Crystal & Case & Theory & Remark & Result \\
\hline
a-Ga-Zn-O (cation ratio Ga:Zn = 5:1) & O atom (bonded to 2 Ga; 3.97 Å from the defect) at an O vacancy (charge 0; the missing O was bonded to 3 Ga; nearest metals Ga at 1.5 Å, Ga at 1.6 Å, Ga at 2.8 Å, Ga at 3.1 Å and Ga at 3.7 Å) & HSE06 on r²SCAN geometries & such values missed their lab check; a learned potential made the glass & electric quadrupole coupling constant C_Q of the O-17 nucleus 5.77 MHz \\
a-Ga-Zn-O (cation ratio Ga:Zn = 2:1) & O atom (bonded to 1 Ga and 3 Zn at 1.87 to 2.22 Å), non-defective cell, melt-quench realization 7 & DFT (r2SCAN) & such values missed their lab check; a learned potential made the glass; the sign means little, as η is near 1 & electric quadrupole coupling constant C_Q of the O-17 nucleus -2.44 MHz; η$_Q$ 0.93 \\
amorphous In-Ga-Zn oxide (In:Ga:Zn = 1:3:2) & O atom (neighbours Zn at 1.93 Å (which has 4 O), Zn at 1.96 Å (4 O), Ga at 2.00 Å (5 O), Ga at 2.08 Å (5 O); 2.51 Å from the defect) at interstitial H (charge -1; as H on metal; nearest metals Ga at 1.6 Å, Zn at 2.3 Å, Zn at 2.4 Å, Ga at 2.7 Å and Zn at 3.1 Å) & DFT (r2SCAN) & such values missed their lab check; a learned potential made the glass; usually not the lowest form at this charge & electric quadrupole coupling constant C_Q of the O-17 nucleus 2.29 MHz; η$_Q$ 0.78 \\
a-Ga-Zn-O (cation ratio Ga:Zn = 1:1) & O atom (bonded to 2 Ga and 1 Zn at 1.81 to 1.98 Å), non-defective cell, melt-quench realization 7 & DFT (r2SCAN) & such values missed their lab check; a learned potential made the glass & electric quadrupole coupling constant C_Q of the O-17 nucleus -4.53 MHz; η$_Q$ 0.80 \\
a-InGaZnO (In:Ga:Zn = 1:3:6) & O atom (bonded to 1 In, 2 Ga and 1 Zn; 3.32 Å from the defect) at an O vacancy (charge 0; the missing O was bonded to 2 Ga and 2 Zn; nearest metals Ga at 1.5 Å, Zn at 1.6 Å, Zn at 2.3 Å, Ga at 2.7 Å and Ga at 3.5 Å) & HSE06 on r²SCAN geometries & such values missed their lab check; a learned potential made the glass & electric quadrupole coupling constant C_Q of the O-17 nucleus -1.41 MHz \\
a-InGaZnO (In:Ga:Zn = 1:4:1) & O atom (bonded to 3 Ga at 1.85 to 1.91 Å), non-defective cell, melt-quench realization 8 & HSE06 on r²SCAN geometries & such values missed their lab check; a learned potential made the glass & electric quadrupole coupling constant C_Q of the O-17 nucleus 4.85 MHz \\
amorphous In-Ga oxide (In:Ga = 2:1) & O atom (bonded to 1 In and 2 Ga at 1.84 to 2.18 Å), defect-free, quenched sample 8 & HSE06 on r²SCAN geometries & such values missed their lab check; a learned potential made the glass & electric quadrupole coupling constant C_Q of the O-17 nucleus -3.96 MHz \\
a-In-Zn-O (cation ratio In:Zn = 1:2) & O atom (bonded to 3 In and 1 Zn at 1.98 to 2.26 Å), non-defective cell, melt-quench realization 3 & HSE06 on r²SCAN geometries & such values missed their lab check; a learned potential made the glass & electric quadrupole coupling constant C_Q of the O-17 nucleus -2.61 MHz \\
amorphous In-Ga oxide (In:Ga = 1:1) & O atom (bonded to 2 In and 1 Ga; 3.59 Å from the defect) at an O vacancy (charge +2; the missing O was bonded to 1 In and 2 Ga; nearest metals Ga at 1.9 Å, Ga at 2.1 Å, In at 2.4 Å, In at 3.4 Å and In at 3.6 Å) & LAK on r²SCAN geometries & such values missed their lab check; a learned potential made the glass & electric quadrupole coupling constant C_Q of the O-17 nucleus 4.75 MHz \\
amorphous In-Ga oxide (In:Ga = 1:2) & O atom (bonded to 2 In and 2 Ga; 2.82 Å from the defect) at interstitial H (charge +1; as a hydroxyl; nearest metals Ga at 2.4 Å, In at 2.6 Å, Ga at 3.1 Å, Ga at 3.2 Å and In at 3.2 Å) & LAK on r²SCAN geometries & such values missed their lab check; a learned potential made the glass; includes a lasting rearrangement of the glass & electric quadrupole coupling constant C_Q of the O-17 nucleus 1.74 MHz \\
am-In$_2$O$_3$ & O atom (bonded to 4 In at 2.10 to 2.41 Å), non-defective cell, melt-quench realization 6 & DFT (r2SCAN) & such values missed their lab check; a learned potential made the glass & electric quadrupole coupling constant C_Q of the O-17 nucleus 2.38 MHz; η$_Q$ 0.38 \\
a-InGaZnO (In:Ga:Zn = 2:3:1) & O atom (bonded to 2 In, 1 Ga and 1 Zn at 1.89 to 2.32 Å), non-defective cell, melt-quench realization 7 & DFT (r2SCAN) & such values missed their lab check; a learned potential made the glass & electric quadrupole coupling constant C_Q of the O-17 nucleus 3.41 MHz; η$_Q$ 0.57 \\
am-Ga$_2$O$_3$ & O atom (bonded to 3 Ga; 2.65 Å from the defect) at an O vacancy holding one H (charge -1; as H on metal; the missing O was bonded to 3 Ga; nearest metals Ga at 1.6 Å, Ga at 1.9 Å, Ga at 2.1 Å, Ga at 3.2 Å and Ga at 3.4 Å) & HSE06 on r²SCAN geometries & such values missed their lab check; a learned potential made the glass; metals trap two of the electrons & electric quadrupole coupling constant C_Q of the O-17 nucleus 5.39 MHz \\
amorphous In-Ga-Zn oxide (In:Ga:Zn = 4:1:1) & O atom (bonded to 2 In and 1 Ga; 3.94 Å from the defect) at an O vacancy (charge +2; the missing O was bonded to 4 In; nearest metals In at 2.2 Å, In at 2.4 Å, In at 2.5 Å, In at 2.7 Å and In at 3.6 Å) & LAK on r²SCAN geometries & such values missed their lab check; a learned potential made the glass & electric quadrupole coupling constant C_Q of the O-17 nucleus 5.36 MHz \\
a-InGaZnO (In:Ga:Zn = 2:1:3) & O atom (bonded to 2 In and 2 Zn at 1.92 to 2.12 Å), non-defective cell, melt-quench realization 3 & DFT (r2SCAN) & such values missed their lab check; a learned potential made the glass & electric quadrupole coupling constant C_Q of the O-17 nucleus 3.77 MHz; η$_Q$ 0.42 \\
a-InGaZnO (In:Ga:Zn = 2:1:1) & O atom (bonded to 3 In and 1 Zn; 3.08 Å from the defect) at interstitial H (charge -1; as H on metal; nearest metals In at 1.8 Å, In at 2.7 Å, Zn at 2.8 Å, Zn at 2.9 Å and Zn at 3.5 Å) & HSE06 on r²SCAN geometries & such values missed their lab check; a learned potential made the glass; usually not the lowest form at this charge & electric quadrupole coupling constant C_Q of the O-17 nucleus -1.48 MHz \\
amorphous In-Ga oxide (In:Ga = 1:5) & O atom (bonded to 3 Ga at 1.83 to 1.98 Å), defect-free, quenched sample 3 & HSE06 on r²SCAN geometries & such values missed their lab check; a learned potential made the glass & electric quadrupole coupling constant C_Q of the O-17 nucleus 4.90 MHz \\
amorphous In-Ga-Zn oxide (In:Ga:Zn = 3:1:1) & O atom (bonded to 3 In and 1 Zn at 1.89 to 2.25 Å), defect-free, quenched sample 5 & DFT (r2SCAN) & such values missed their lab check; a learned potential made the glass & electric quadrupole coupling constant C_Q of the O-17 nucleus 1.59 MHz; η$_Q$ 0.26 \\
amorphous In-Ga-Zn oxide (In:Ga:Zn = 3:2:1) & O atom (bonded to 3 In and 1 Ga; 2.60 Å from the defect) at an O vacancy (charge +2; the missing O was bonded to 4 In; nearest metals In at 2.2 Å, In at 2.4 Å, In at 2.5 Å, In at 2.5 Å and In at 3.0 Å) & HSE06 on r²SCAN geometries & such values missed their lab check; a learned potential made the glass & electric quadrupole coupling constant C_Q of the O-17 nucleus 3.64 MHz \\
a-In-Zn-O (cation ratio In:Zn = 5:1) & O atom (bonded to 4 In; 3.37 Å from the defect) at an O vacancy (charge +2; the missing O was bonded to 4 In; nearest metals In at 2.1 Å, In at 2.4 Å, In at 2.6 Å, In at 3.1 Å and In at 3.1 Å) & LAK on r²SCAN geometries & such values missed their lab check; a learned potential made the glass & electric quadrupole coupling constant C_Q of the O-17 nucleus -1.98 MHz \\
a-InGaZnO (In:Ga:Zn = 1:2:1) & O atom (bonded to 3 Ga at 1.82 to 2.04 Å), non-defective cell, melt-quench realization 7 & DFT (r2SCAN) & such values missed their lab check; a learned potential made the glass & electric quadrupole coupling constant C_Q of the O-17 nucleus 6.17 MHz; η$_Q$ 0.24 \\
amorphous Ga-Zn oxide (Ga:Zn = 1:2) & O atom (bonded to 1 Ga and 3 Zn; 3.82 Å from the defect) at interstitial H (charge -1; as a hydroxyl; nearest metals Zn at 2.2 Å, Zn at 2.4 Å, Zn at 2.5 Å, Zn at 2.6 Å and Zn at 2.7 Å) & DFT (r2SCAN) & such values missed their lab check; a learned potential made the glass; metals trap two of the electrons, and in HSE06 such forms are almost never as stable as charge +1; includes a lasting rearrangement of the glass; the sign means little, as η is near 1 & electric quadrupole coupling constant C_Q of the O-17 nucleus 3.07 MHz; η$_Q$ 0.92 \\
low-density non-crystalline InGaZnO$_4$ (mass density 5.24 g/cm³) & O atom (bonded to 3 Ga; 3.04 Å from the defect) at an O vacancy with one H 3.9 Å away (charge -1; as H on metal; the missing O was bonded to 2 In and 1 Ga; the metals nearest to the vacant site are In at 1.6 Å, In at 2.0 Å, In at 2.9 Å, In at 3.5 Å and Ga at 3.5 Å) & DFT (r2SCAN) & such values missed their lab check; a learned potential made the glass; metals trap two of the electrons, and in HSE06 such forms are almost never as stable as charge +1 & electric quadrupole coupling constant C_Q of the O-17 nucleus 5.69 MHz; η$_Q$ 0.30 \\
amorphous In-Ga-Zn oxide (In:Ga:Zn = 5:1:3) & O atom (bonded to 3 In at 2.05 to 2.16 Å), defect-free, quenched sample 6 & HSE06 on r²SCAN geometries & such values missed their lab check; a learned potential made the glass & electric quadrupole coupling constant C_Q of the O-17 nucleus 5.93 MHz \\
a-InGaZnO (In:Ga:Zn = 5:1:6) & O atom (bonded to 3 In and 1 Ga; 3.12 Å from the defect) at interstitial H (charge +1; as a hydroxyl; nearest metals In at 2.6 Å, Zn at 2.7 Å, In at 2.8 Å, In at 2.8 Å and Ga at 2.9 Å) & DFT (r2SCAN) & such values missed their lab check; a learned potential made the glass & electric quadrupole coupling constant C_Q of the O-17 nucleus -1.79 MHz; η$_Q$ 0.85 \\
a-In-Zn-O (cation ratio In:Zn = 1:1) & O atom (bonded to 1 In and 3 Zn; 3.28 Å from the defect) at an O vacancy holding one H (charge +1; as H on metal; the missing O was bonded to 1 In and 2 Zn; nearest metals Zn at 1.7 Å, Zn at 1.9 Å, In at 2.2 Å, Zn at 3.3 Å and Zn at 3.5 Å) & LAK on r²SCAN geometries & such values missed their lab check; a learned potential made the glass & electric quadrupole coupling constant C_Q of the O-17 nucleus -2.52 MHz \\
a-In-Zn-O (cation ratio In:Zn = 2:1) & O atom (bonded to 3 In and 1 Zn at 1.92 to 2.29 Å), non-defective cell, melt-quench realization 4 & DFT (r2SCAN) & such values missed their lab check; a learned potential made the glass & electric quadrupole coupling constant C_Q of the O-17 nucleus 3.40 MHz; η$_Q$ 0.83 \\